DFT results

LDA predicts that a (110) slab of chalcopyrite silver indium selenide (4.3 Å thick film) has a CBM depth below vacuum of 4.19 eV. HSE06@PBE gives a (111) slab of cubic diamond (carbon) (14.4 Å thick hydrogen-passivated film) a CBM depth below vacuum of 0.71 eV. HSE06 gives a (11$\bar{2}$0) slab of Cd$_2$HgSeTe$_2$ (P3m1) (9.0 Å thick film) a CBM depth below vacuum of 4.04 eV. GGA-PBE gives a (110) slab of ordered Zr$_{0.5}$Ti$_{0.5}$O$_2$ (Pmc2$_1$) (3.6 Å thick film) a CBM depth below vacuum of 3.72 eV. GGA-PBEsol predicts that a (100)-oriented film of ordered In$_{0.5}$Ga$_{0.5}$As (thickness ≈ 12 Å, indexed as {11-20} in the underlying hexagonal cell) has a CBM depth below vacuum of 4.11 eV. GGA-PBE predicts that a (11$\bar{2}$0) slab of LaY$_4$N$_5$ (R$\bar{3}$m) (3.5 Å thick film) has a CBM depth below vacuum of 1.82 eV. HSE06@PBE gives a (010) slab of Li$_3$AlGa$_2$S$_3$Se$_3$ (Cm) (11.0 Å thick film) a CBM depth below vacuum of 3.30 eV. GGA-PBEsol gives a (010) slab of TaNbO$_5$ (Cm) (7.7 Å thick film) a CBM depth below vacuum of 4.06 eV. GGA-PBE predicts that a (010) slab of copper germanium selenide (Cc) (11.9 Å thick film) has a CBM depth below vacuum of 4.68 eV. r²SCAN+D3(BJ)-ATM gives a freestanding sheet of Sn$_3$ZnO$_4$ (Pmm2) (2 monolayers) (remark: doubtful) a CBM depth below vacuum of 3.59 eV. LDA gives a (11$\bar{2}$0) slab of ordered Sn$_{2.5}$Ge$_{0.5}$C$_2$ (R3m) (3.7 Å thick film) a CBM depth below vacuum of 4.41 eV. GGA-PBE gives a (100) slab of ordered HgSe$_{0.4}$Te$_{0.6}$ (Imm2) (9.2 Å thick film) a CBM depth below vacuum of 4.50 eV. r²SCAN predicts that the (11-20) surface of w-BN (P63mc) (12.7 Å film) has a CBM depth below vacuum of 2.34 eV. In experiments on BN (cubic, F-43m), the electron affinity is -0.3 eV. rSCAN predicts that the (100) surface of AlGa2P3 (Cmc21) (17.5 Å film) has a CBM depth below vacuum of 3.87 eV. WC gives a (0001) slab of ordered Si$_{0.5}$Ge$_{0.5}$ (R$\bar{3}$m) (12.8 Å thick hydrogen-passivated film) a CBM depth below vacuum of 3.52 eV. GGA-PBEsol predicts that the (010) surface of AlInGa4As6 (Cm) (12.2 Å film) has a CBM depth below vacuum of 4.24 eV.